Computed values

1. thermal ALD of Rh on Rh(111) from Rh(CH2CHCH2)(CO)2, then NH3, doses: 10 Pa for 2 s then 100 Pa for 10 s, with 5 s purges: a mean-field microkinetic model on optB88-vdW//rev-vdW-DF2 (worse than guessing on published processes) (remark: this model missed its lab check; the model has no sink for the precursor's carbon, so any that stays limits growth; unlimited, CVD-like growth from an endless supply of gas, with solid C favoured) net growth per cycle (GPC) of Rh at 300 °C 70 atoms/nm², net growth per cycle (GPC) of Rh at 400 °C 3100 atoms/nm²